DFT results

HSE predicts that a (110) slab of BeCd3S4 in I-42m (top layer S, then 2 Cd, from the bulk band edges) has an ionization potential of 6.6 eV.
r²SCAN+rVV10 gives a (110) slab of FeC6H2O4N2·2H2O in P-1 (top layer O, then 2 H, from the bulk band edges) an ionization potential of 5.2 eV.
r²SCAN+rVV10 gives a (10-1) slab of As5Te7I in Cm (top layer Te, then Te and Te, from the bulk band edges) an ionization potential of 4.9 eV.
r²SCAN predicts that a (100) slab of PbFCl-type zirconium oxysulfide (top layer ZrOS, then ZrOS, from the bulk band edges) has an ionization potential of 6.0 eV.
r²SCAN gives a (11-20) slab of Sn3BaO4 in P-62c (top layer a half layer of Sn, then Sn, a half layer of O, O, a half layer of Sn and BaO, from the bulk band edges) an ionization potential of 5.2 eV.
HSE gives the (101) surface of HfTiO4 in I-4m2 (ending in O over Ti, from the bulk band edges) an ionization potential of 8.7 eV.
r²SCAN+rVV10 gives a (110) slab of AlAgTeSe in Cc (top layer Te, then Al, from the bulk band edges) an ionization potential of 5.7 eV.
HSE gives a (010) slab of AlBi2Se2BrCl4 in P-1 (top layer a half layer of Br, then Cl, from the bulk band edges) an ionization potential of 6.7 eV.
HSE predicts that a (01-12) slab of Ru3Hf2Sb2 in R3m (top layer a half layer of Ru, then 2 Sb, from the bulk band edges) has an ionization potential of 4.5 eV.
HSE gives a (110) slab of MnCs3F7 in P4/mbm (top layer a half layer of Cs2F2, then Cs, from the bulk band edges) an ionization potential of 7.0 eV.
r²SCAN predicts that the (102) surface of CaZnSbF in P4/nmm (ending in ZnF over Sb, from the bulk band edges) has an ionization potential of 3.8 eV.
r²SCAN+rVV10 predicts that a (20-1) slab of Cd(H2PO3)2·H2O in P-1 (top layer O (out of HO), then H (out of HO) and CdH2PO3, from the bulk band edges) has an ionization potential of 8.0 eV.
r²SCAN+rVV10 gives a (103) slab of Ga4InCuSe8 in P-42m (top layer a half layer of CuIn, then 2 Se, from the bulk band edges) an ionization potential of 5.3 eV.
HSE predicts that a (110) slab of lithium manganese oxide (LiMn2O4) in C2/m (top layer Mn, then Li, from the bulk band edges) has an ionization potential of 3.3 eV.
HSE predicts that a (10-11) slab of Rb2PbSe2O8 in R-3m (top layer a half layer of Pb, then Rb, from the bulk band edges) has an ionization potential of 6.6 eV.
HSE predicts that a (100) slab of RuSnTe in P2_1/c (top layer Sn, then Ru, from the bulk band edges) has an ionization potential of 4.5 eV.